First-principles data

Formula & Symmetry & System & experiment & Functional & Remark & Result \\
\hline
CoAl6Si2 & P-62m & Ge substituting for Si, 8.33% Ge & - & r2SCAN meta-GGA & - & lattice parameter a 6.561 Å; lattice parameter c 3.656 Å; average distance from the impurity site to the 9 nearest atoms 2.715 Å; per-atom volume change ΔV/V$_0$ 0.172 % \\
CrCuAl & P4/nmm & - & - & r2SCAN meta-GGA & - & electronic density of states near the Fermi level (within about 0.2 eV) 0.349 states/eV per atom \\
rhombohedral Mn-Ga compound Mn$_3$Ga$_4$ & No. 166 & (10$\bar{1}$1) slab, 3.5 Å thin film & - & r²SCAN+rVV10 & - & net spin moment 1.59 μB/atom \\
monoclinic Ta-Pt compound TaPt$_7$ & No. 12 & - & - & DFT (PBEsol) & - & electronic density of states near the Fermi level (within about 0.4 eV) 0.794 states/eV per atom \\
tetragonal Y-Rh-Al compound Y$_2$RhAl$_8$ & No. 123 & - & - & HSE06 hybrid DFT & - & elastic modulus C$_{33}$ 195.6 GPa; elastic modulus C$_{44}$ 74.34 GPa; VRH Poisson's ratio 0.188 \\
CoCl3 & R-3 & sheet, 3 layers & - & MVS & - & electron affinity (EA) 5.72 eV \\
cubic titanium trialuminide & - & - & TiAl3 (I4/mmm): formation enthalpy = -34 kcal/mol & MS-PBEl & doubtful: it includes the strain energy of another functional's geometry & formation energy -0.37 eV/atom \\
trigonal yttrium scandium nitride YScN$_2$ & No. 164 & - & - & r²SCAN+D3(BJ)-ATM & - & calculated maximum gap around the Fermi energy 0.351 eV; calculated ε(lowest unoccupied) − ε(highest occupied) 0.351 eV \\